{"compound": "the reaction SiH4* → SiH3* + H* on Si-terminated tetragonal MoSi2(112) precovered with 4.8 Cl per nm²", "system": "1.24 nm² cell", "method": "rev-vdW-DF2", "remark": "the saddle has no imaginary mode on a rigid slab", "Si-H separation at the saddle point for the dissociating bond [Å]": 1.86, "total net Bader charge of the adsorbed species in the TS geometry [e]": -0.05, "ZPE correction to the forward barrier [eV]": -0.03}
{"compound": "SiH4(ads) → SiH3(ads) + H(ads) on TaSi2(10-12) (Si termination, Si precoverage 11.8 nm⁻²)", "system": "1.53 nm² cell", "method": "rev-vdW-DF2", "Si-H separation at the saddle point for the dissociating bond [Å]": 1.72, "modulus of the imaginary harmonic frequency of the transition structure on a rigid slab [1/cm]": 373, "total net Bader charge of the adsorbed species in the TS geometry [e]": -0.18, "ZPE correction to the forward barrier [eV]": -0.08}